Compound	Space group	Case	Method	Result
ScSbO$_{4}$	Cmmm, No. 65	temperature: 300 K	DFT (r2SCAN)	frequency below which heat is carried (50%) 108 cm-1; frequency below which heat is carried (90%) 291 cm-1
aluminum orthotantalate	Pnc2, No. 30	-	DFT (r2SCAN)	rms displacement at 298 K (Al, a) 0.057 Å; rms displacement at 298 K (Al, b) 0.067 Å; rms displacement at 298 K (Al, c) 0.072 Å; rms displacement at 298 K (Ta, a) 0.055 Å; rms displacement at 298 K (Ta, b) 0.052 Å; rms displacement at 298 K (Ta, c) 0.055 Å
In(NH3)(NH2)F2	P21/c	holes	r2SCAN + spin-orbit coupling	Seebeck coefficient at 900 K (doping 1e+18 per cm³) 753 μV/K; Seebeck coefficient at 900 K (doping 1e+19 per cm³) 555 μV/K; Seebeck coefficient at 900 K (doping 1e+20 per cm³) 356 μV/K; Seebeck coefficient at 900 K (doping 1e+21 per cm³) 156 μV/K
AuAgS$_{2}$	C2/m, No. 12	-	r2SCAN+rVV10	mean on site force constant (Ag) 66 N/m; mean on site force constant (Au) 226 N/m; mean on site force constant (S) 141 N/m